DFT results

2H-LiTaS<sub>2</sub>, temperature: 300; Boltzmann equation in the hybrid HSE06; average lattice thermal conductivity at 300 K (HSE06) 13.2 W m⁻¹ K⁻¹; smallest principal value of the HSE06 BTE lattice thermal conductivity tensor at 300 K 2.26 W m⁻¹ K⁻¹; ratio of maximum to minimum directional lattice thermal conductivity at 300 K from the Boltzmann transport equation with HSE06 8.27; phonon ⟨Γ/ω⟩ at 300 K (HSE06, BTE) 1.50 %; relative coherence contribution to the lattice thermal conductivity at 300 K (BTE, HSE06) 1.00 %
ScTi<sub>3</sub>B<sub>6</sub> (Amm2); r²SCAN; heat of formation -0.94 eV atom⁻¹
Be<sub>2</sub>BPN<sub>4</sub> (Pc); HSE06; κ<sub>ph</sub>(300 K) along a from HSE06 Boltzmann transport calculations 215.65 W m⁻¹ K⁻¹; bb component of the lattice thermal conductivity tensor at 300 K (BTE with HSE06 force constants) 222.11 W m⁻¹ K⁻¹; lattice thermal conductivity along the c axis at 300 K (BTE, HSE06) 239.35 W m⁻¹ K⁻¹; mean free path above which phonons carry half of the heat at 300 K (Boltzmann transport, HSE06) 252.1 nm; average lattice thermal conductivity without isotope scattering at 300 K from the Boltzmann transport equation using HSE06 231.52 W m⁻¹ K⁻¹; 4ph share of the total scattering rate of heat-carrying phonons at 300 K (HSE06 phonon BTE) 1.4 %
NaPd<sub>3</sub>TlPb<sub>4</sub> (P6/mmm); r²SCAN; volumetric mass density 10.03 g/cm³; atomisation energy per atom 3.18 eV atom⁻¹; density of states at the Fermi level 0.377 per eV per atom
Sc<sub>3</sub>VO (P4/mmm); r²SCAN; width of the hyperbolic energy window 0.00 eV; chroma √(a*² + b*²) 2; L* 74; redness (a*) 2; b* 2; lowest plasma energy ħω_p over all polarisations 1.32 eV
Mn<sub>5</sub>TiO<sub>12</sub> (Cmmm); HSE06; theoretical bandgap energy 1.83 eV
ZnTlAlSiAs<sub>4</sub> (I-4); r2SCAN+rVV10; G 39 GPa; Young's modulus E 98 GPa
MgGeTe<sub>2</sub> (R-3m); HSE06; theoretical min. direct gap 1.75 eV; theoretical band-gap energy (incl. SOC) 0.55 eV
Zr<sub>8</sub>N<sub>7</sub> (Fm-3m), spin-orbit: if heavy; anisotropic Eliashberg theory in r2SCAN; anisotropic Eliashberg T<sub>c</sub> (r2SCAN, with any spin-orbit correction) 9.2 K
WMoSe<sub>2</sub>S<sub>2</sub> (P-6m2); HSE06+D3; heat of formation -0.78 eV atom⁻¹
CaTa<sub>2</sub>O<sub>6</sub> (calcium metatantalate) (P-31m), (11-22) surface plane; r²SCAN; surface energy per unit area 0.98 J/m^2
ScZr<sub>3</sub>C<sub>4</sub> (Pm-3m); phonons alone in PBEsol, at 300 K; 300 K mean free path of conduction electrons 19.8 nm
ZrF2 (P63/mmc); r2SCAN+rVV10; B<sub>0</sub> 58 GPa
RbBiO<sub>3</sub> (Pn-3); r²SCAN; volumetric mass density 6.45 g/cm³; ΔE vs. competing phases -55 meV atom⁻¹; atomisation energy per atom 3.57 eV atom⁻¹
Gd<sub>2</sub>Mn<sub>2</sub>Ni<sub>5</sub>Cu<sub>3</sub> (Cmcm); r²SCAN; heat of formation -0.27 eV atom⁻¹
B<sub>22</sub>P<sub>3</sub>S<sub>4</sub> (R-3m); MPB, on r2SCAN with the gap of HSE06; shortest wavelength with anomalous dispersion in a waveguide 504 nm